With PBEsol + dilute-defect thermodynamics, we obtain for Pt2Al3 (P-3m1) (Pt excess of 0.2 at.%) (remark: the same calculation in r2SCAN missed its lab check on diffusion in compounds) a Q_eff(V_Al, ⟂ c, 300 °C) = E_f + E_m of 2.12 eV, a Q_eff(V_Pt, ⟂ c, 300 °C) = E_f + E_m of 5.26 eV, a total effective activation energy Q for diffusion perpendicular to the c axis by the Pt antisite/vacancy defect pair at 300 °C, sum of formation and migration terms of 2.51 eV, a Q_eff (E_f + E_m) for diffusion via Al interstitials, ⊥ c, 300 °C of 3.05 eV and a Q_eff (E_f + E_m) for diffusion via Pt interstitials, ⊥ c, 300 °C of 2.19 eV.
Calculations on CuAl2 (I4/mcm) (Al excess of 0.2 at.%) with RPBE + dilute-defect thermodynamics (remark: the same calculation in r2SCAN missed its lab check on diffusion in compounds) yield an effective activation energy of Al vacancy diffusion along the c axis at 300 °C (formation + migration) of 1.87 eV, an effective activation energy of Cu vacancy diffusion along the c axis at 300 °C (formation + migration) of 1.08 eV, an effective activation energy for diffusion along c via the Al antisite-vacancy pair at 300 °C (formation + migration) of 1.09 eV, an effective activation energy for divacancy-mediated diffusion along the c axis at 300 °C (formation + migration) of 2.13 eV, an effective activation energy of Al interstitial diffusion along the c axis at 300 °C (formation + migration) of 2.01 eV and an effective activation energy of Cu interstitial diffusion along the c axis at 300 °C (formation + migration) of 1.98 eV.
With PBEsol + dilute-defect thermodynamics, we obtain for Al3Y (P63/mmc) (0.2 at.% excess Y) (remark: the same calculation in r2SCAN missed its lab check on diffusion in compounds) an effective activation energy of Al vacancy diffusion along the c axis at 300 °C (formation + migration) of 1.80 eV, an effective activation energy for diffusion along c via the Al antisite-vacancy pair at 300 °C (formation + migration) of 10.65 eV, an effective activation energy for diffusion along c via the Y antisite-vacancy pair at 300 °C (formation + migration) of 1.41 eV and an effective activation energy of Al interstitial diffusion along the c axis at 300 °C (formation + migration) of 4.16 eV.
Calculations on Ni5Al3 (Cmmm) (Al-rich by 0.2 at.%, lattice parameter a smaller than b) with PBEsol + dilute-defect thermodynamics (remark: the same calculation in r2SCAN missed its lab check on diffusion in compounds) yield an effective activation energy of Al vacancy diffusion along the c axis at 300 °C (formation + migration) of 3.15 eV, an effective activation energy of Ni vacancy diffusion along the c axis at 300 °C (formation + migration) of 2.76 eV, an effective activation energy for diffusion along c via the Al antisite-vacancy pair at 300 °C (formation + migration) of 2.70 eV and an effective activation energy of Ni interstitial diffusion along the c axis at 300 °C (formation + migration) of 4.31 eV.
With PBEsol + dilute-defect thermodynamics, we obtain for Al4Ca (I4/mmm) (0.2 at.% excess Ca) (remark: the same calculation in r2SCAN missed its lab check on diffusion in compounds) a Q_eff(V_Al, ⟂ c, 300 °C) = E_f + E_m of 0.24 eV, a total effective activation energy Q for diffusion perpendicular to the c axis by the Ca antisite/vacancy defect pair at 300 °C, sum of formation and migration terms of 1.36 eV and a Q_eff (E_f + E_m) for diffusion via Al interstitials, ⊥ c, 300 °C of 2.55 eV.
With RPBE + dilute-defect thermodynamics, we obtain for AuAl2 (Fm-3m) (Al excess of 0.2 at.%) (remark: the same calculation in r2SCAN missed its lab check on diffusion in compounds) an effective activation energy for Al vacancy-mediated diffusion at 300 °C (formation + migration) of 2.50 eV, an effective activation energy for Au vacancy-mediated diffusion at 300 °C (formation + migration) of 2.55 eV, an E_a = E_f + E_m for diffusion mediated by Al antisite-vacancy pairs at 300 °C, effective value of 2.16 eV, an E_a = E_f + E_m for diffusion mediated by Au antisite-vacancy pairs at 300 °C, effective value of 4.65 eV, an effective activation energy for diffusion via the Al interstitial at 300 °C (formation + migration) of 1.95 eV and an effective activation energy for diffusion via the Au interstitial at 300 °C (formation + migration) of 3.21 eV.
With PBEsol + dilute-defect thermodynamics, we obtain for RuAl (Pm-3m) (Al excess of 0.2 at.%) (remark: the same calculation in r2SCAN missed its lab check on diffusion in compounds; uses lower magnetic states in which it wasn't relaxed) an effective activation energy for Al vacancy-mediated diffusion at 300 °C (formation + migration) of 5.88 eV, an effective activation energy for Ru vacancy-mediated diffusion at 300 °C (formation + migration) of 3.23 eV, an E_a = E_f + E_m for diffusion mediated by Al antisite-vacancy pairs at 300 °C, effective value of 3.29 eV, an E_a = E_f + E_m for diffusion mediated by Ru antisite-vacancy pairs at 300 °C, effective value of 7.46 eV and an effective activation energy for diffusion via the Ru interstitial at 300 °C (formation + migration) of 6.17 eV.
Calculations on ScAl (Pm-3m) (Al excess of 0.2 at.%) with r2SCAN + dilute-defect thermodynamics (remark: this method missed its lab check on diffusion in compounds) yield an effective activation energy for Al vacancy-mediated diffusion at 300 °C (formation + migration) of 3.53 eV, an effective activation energy for Sc vacancy-mediated diffusion at 300 °C (formation + migration) of 1.73 eV, an E_a = E_f + E_m for diffusion mediated by Al antisite-vacancy pairs at 300 °C, effective value of 1.54 eV, an E_a = E_f + E_m for diffusion mediated by Sc antisite-vacancy pairs at 300 °C, effective value of 5.25 eV, a Q_eff for diffusion via divacancies at 300 °C, E_f + E_m of 3.00 eV and an effective activation energy for diffusion via the Al interstitial at 300 °C (formation + migration) of 3.72 eV.